Computed values

crystal & space group & method & average distance from the Cl site to its first coordination shell [Å] \\
\hline
HfSnP2Cl2 & Pm & PBE+D3(BJ) & 2.469 \\
MoPtPb$_{2}$Cl$_{12}$ & C2/m & GGA-PBE & 2.371 \\